We ran optB86b-vdW on tetragonal SrAu2ZnGa in No. 119 and found that its formation energy from the elements is -0.6 eV per atom.